Q: What does ωB97M-V/SMD//B3LYP-D4 with no outer waters give for the aqueous conversion of [V(C2H5NO2)(OH)(H2O)4]²⁺ (octahedral, triplet, ligand bound by 1 carboxyl O, protonated at amine N) to [V(C2H4NO2)(H2O)4]²⁺ (octahedral, triplet, ligand bound by 1 amine N and 1 carboxyl O) (balanced by liquid water; ligand, in any protonation state: glycinate) (remark: not checked against measurements)?
A: The standard free energy change ΔG° at 25 °C is 11.2 kJ/mol.